Task: estimate the DFT-r2SCAN result for NbFe2B4 (Immm).
Answer: calculated density 6.77 g/cm³, decomposition energy (negative if stable) 34 meV/atom, atomization energy per atom 6.22 eV atom⁻¹ and DOS(E_F) 0.33 per eV per atom

Q: What does r²SCAN+U give for Co2IrO4 (C2/m)?
A: The calculated density is 7.88 g/cm³ and the decomposition energy (negative if stable) is 157 meV/atom.

Q: What does DFT-r2SCAN give for SrSn2O5 (C2/c)?
A: The calculated density is 5.72 g/cm³, the decomposition energy (negative if stable) is 102 meV/atom and the atomization energy per atom is 4.97 eV atom⁻¹.

Task: estimate the r²SCAN+rVV10 result for ScMnAl (P4/nmm).
Answer: calculated density 3.77 g/cm³, atomization energy per atom 4.08 eV atom⁻¹ and DOS(E_F) 0.509 per eV per atom

Experimentally, SiO2 (P42/mnm) has a density of 4.288 g/cm³ (stishovite) and a cohesive energy of 1809.7 kJ/mol, or 6.252 eV per atom (stishovite, 298 K, enthalpy of atomisation from thermochemical data).
Q: What does DFT-r2SCAN give for stishovite (SiO2)?
A: The calculated density is 4.27 g/cm³, the decomposition energy (negative if stable) is 143 meV/atom and the atomization energy per atom is 6.33 eV atom⁻¹.

Q: What does r²SCAN+rVV10 give for GeNb2O7 (Cm)?
A: The calculated density is 4.75 g/cm³, the decomposition energy (negative if stable) is 91 meV/atom and the atomization energy per atom is 6.29 eV atom⁻¹.

Q: What does DFT-r2SCAN give for AlIrO3 (P63/mmc)?
A: The calculated density is 8.92 g/cm³, the decomposition energy (negative if stable) is 124 meV/atom and the atomization energy per atom is 5.81 eV atom⁻¹.

Q: What does r²SCAN+rVV10 give for Au2MoO4(CO2) (I-4c2)?
A: The calculated density is 6.25 g/cm³, the decomposition energy (negative if stable) is 196 meV/atom and the atomization energy per atom is 4.93 eV atom⁻¹.

Q: What does DFT-r2SCAN give for GaTaO3 (R3m)?
A: The calculated density is 7.74 g/cm³ and the atomization energy per atom is 6.13 eV atom⁻¹.

Q: What does DFT-r2SCAN give for La3ScGe3 (Cc)?
A: The calculated density is 5.96 g/cm³, the decomposition energy (negative if stable) is 62 meV/atom, the atomization energy per atom is 4.83 eV atom⁻¹ and the DOS(E_F) is 0.39 per eV per atom.

Task: estimate the DFT-r2SCAN result for CoNi5Ga3GeAs2 (Pmn21).
Answer: calculated density 8.20 g/cm³, atomization energy per atom 4.13 eV atom⁻¹ and DOS(E_F) 0.291 per eV per atom

Q: What does DFT-r2SCAN give for MoO (P-3m1) (no spin)?
A: The calculated density is 7.19 g/cm³, the atomization energy per atom is 5.61 eV atom⁻¹ and the DOS(E_F) is 0.213 per eV per atom.

Q: What does DFT-r2SCAN give for Pt8Si3 (Pm-3m)?
A: The calculated density is 15.65 g/cm³, the atomization energy per atom is 6.05 eV atom⁻¹ and the DOS(E_F) is 0.347 per eV per atom.

Task: estimate the DFT-r2SCAN result for Pd2TiIn (Fm-3m).
Answer: calculated density 9.51 g/cm³, atomization energy per atom 4.44 eV atom⁻¹ and DOS(E_F) 0.843 per eV per atom

Q: What does r²SCAN+rVV10 give for ZnNi3S4 (Pm-3n)?
A: The calculated density is 5.10 g/cm³, the decomposition energy (negative if stable) is 306 meV/atom, the atomization energy per atom is 3.91 eV atom⁻¹ and the DOS(E_F) is 0.19 per eV per atom.

Q: What does r²SCAN+rVV10 give for Ge5C2F2 (P-1)?
A: The calculated density is 4.52 g/cm³, the decomposition energy (negative if stable) is 85 meV/atom, the atomization energy per atom is 4.82 eV atom⁻¹ and the DOS(E_F) is 0.02 per eV per atom.

Q: What does r²SCAN+U give for FeScTaO5 (P-1)?
A: The calculated density is 6.33 g/cm³ and the decomposition energy (negative if stable) is 21 meV/atom.

Q: What does DFT-r2SCAN give for SrIn2RuO6 (P21/c)?
A: The calculated density is 6.80 g/cm³, the decomposition energy (negative if stable) is 58 meV/atom, the atomization energy per atom is 4.89 eV atom⁻¹ and the DOS(E_F) is 0.10 per eV per atom.

Q: What does r²SCAN+rVV10 give for Ag2Hg2GeO5 (P1)?
A: The calculated density is 8.44 g/cm³, the decomposition energy (negative if stable) is 36 meV/atom and the atomization energy per atom is 3.38 eV atom⁻¹.

Q: What does r²SCAN+U+rVV10 give for CoSnF4 (P21)?
A: The calculated density is 4.93 g/cm³ and the decomposition energy (negative if stable) is 19 meV/atom.

Q: What does DFT-r2SCAN give for Co2Ga2Ge (P-3m1)?
A: The calculated density is 8.25 g/cm³, the atomization energy per atom is 3.95 eV atom⁻¹ and the DOS(E_F) is 0.609 per eV per atom.

Task: estimate the DFT-r2SCAN result for B6Sb (R-3m).
Answer: calculated density 4.29 g/cm³, decomposition energy (negative if stable) 1 meV/atom and atomization energy per atom 5.67 eV atom⁻¹

Task: estimate the DFT-r2SCAN result for Ba4BiFe5O13 (P63mc).
Answer: calculated density 5.96 g/cm³, decomposition energy (negative if stable) 70 meV/atom and atomization energy per atom 5.20 eV atom⁻¹

Q: What does r²SCAN+U+rVV10 give for FePdSbO5 (P21/c)?
A: The calculated density is 6.24 g/cm³.